* W10O29 (P2/m): PBE+U spin moment of tungsten 0.51 Bohr magnetons